Computed values

## As₂Ba [No. 15]
HSE06 hybrid DFT results
isotropic shear modulus μ (Hill approximation): 6.73 GPa
Young's modulus (Voigt–Reuss–Hill average): 19.12 GPa
polycrystalline Poisson's ratio ν (Hill average): 0.421
longitudinal wave speed cL in a polycrystal: 2.985 km s⁻¹
polycrystalline transverse sound velocity: 1.101 km s⁻¹
Debye temperature derived from elastic moduli: 121.6 K

## NiAgCu3 [R3m]
EAM (force field) results
isotropic shear modulus μ (Hill approximation): 28.36 GPa
Young's modulus (Voigt–Reuss–Hill average): 78.78 GPa
elastic constant C11: 157.9 GPa
elastic constant C12: 92.99 GPa
elastic constant C13: 87.25 GPa
elastic constant C33: 220.5 GPa